Calculated properties

uncovered (110) face of molybdenum, surface Mo atom (bonded to 10 Mo, and to N of the adsorbate; 0.2 Å above the adsorbate-free surface's top heavy atom; one of 3 alike) beside intact adsorbed ZrCp(NMe2)3, coverage 0.89 per nm² by r2SCAN ΔSCF on r2SCAN+rVV10 geometries (remark: its lab check passed, but had no case like this) → core-level Mo 3d5/2 binding energy (from the Fermi level, calibrated to one measured line) 227.85 eV, core-level Mo 3d5/2 binding-energy shift (relative to the substrate's own line) -0.05 eV, initial-state part of the Mo 3d5/2 shift (relative to the substrate's own line) 0.06 eV, final-state (screening) part of the Mo 3d5/2 shift (relative to the substrate's own line) -0.11 eV
Ru(101̄1) with adsorbed CH₃CCH by rev-vdW-DF2 (remark: this method missed its lab check on binding energies) → harmonic free energy of adsorption at 10 Pa (200 °C) -2.04 eV, harmonic free energy of adsorption at 10 Pa (300 °C) -1.77 eV, harmonic free energy of adsorption at 10 Pa (400 °C) -1.52 eV
CoCl2(10-14), reaction Co(CH3)* + Cl* → Co vacancy + CoCl(CH3)(g) at a top Co atom (originally bonded to 5 Cl), 1.49 nm² cell by RPBE//r2SCAN+rVV10 (remark: not checked against measurements; another spin state is close in energy) → desorption energy of the etch product 0.43 eV
β-Ga₂O₃ (space group #12), H at an interstitial site complexed with Li at the Ga position, in its lowest form at each charge by HSE06 (remark: not checked against measurements) → change in formation energy at a hydrostatic volume change of -1.5% (charge -1, Fermi level at the valence band top) 24 meV, change in formation energy at a hydrostatic volume change of +1.5% (charge -1, Fermi level at the valence band top) -32 meV, change in formation energy at -2% biaxial strain in the (001) plane (charge -1, Fermi level at the valence band top) 76 meV, change in formation energy at +2% biaxial strain in the (001) plane (charge -1, Fermi level at the valence band top) -201 meV, change in formation energy at -1% strain under uniaxial stress along [100] (charge -1, Fermi level at the valence band top) 30 meV, change in formation energy at +1% strain under uniaxial stress along [100] (charge -1, Fermi level at the valence band top) -32 meV